DFT results

- wurtzite AlN (space group P63mc), complex formed by Y on the Al site and a N vacancy, charge -2, spin 1/2, about Cs symmetry, nucleus: Al with 3 N at 1.93 to 1.98 Å, 2.8 Å from the atom with the most spin: DFT-HSE06 quadrupole coupling eQVzz/h of ²⁷Al -10.3 MHz, field-gradient asymmetry η 0.53, net spin on the atom (in its Voronoi cell) 0.075 electrons, net s spin on the atom (in its PAW sphere) -0.006 electrons, net p spin on the atom (in its PAW sphere) 0.003 electrons, net d spin on the atom (in its PAW sphere) 0.009 electrons
- α-Al2O3 (space group R-3c), interstitial Ta, charge +1, spin 1, about S6 symmetry, nucleus: Al with 6 O at 1.79 to 2.23 Å, 2.3 Å from the atom with the most spin, mean of 2 alike: DD-PBE0 on HSE06 geometries quadrupole coupling eQVzz/h of ²⁷Al -13.8 MHz, net spin on the atom (in its Voronoi cell) 0.023 electrons